r2SCAN + SOC gives CrLi2O2 (Immm) a MCA constant of 0.83 MJ/m³ and an E_MAE of 0.26 meV per magnetic atom.
r2SCAN+rVV10 gives CsNpGe2Br8 (R-3) a μ_0M_s of 0.11 T.
DFT-r2SCAN gives Zr6C5 (C2/c) a shortest Zr–C bond length of 2.25 Å.
r2SCAN+U gives TiMg30CuO32 (P4/mmm) a formation energy per atom of -3.0 eV/atom.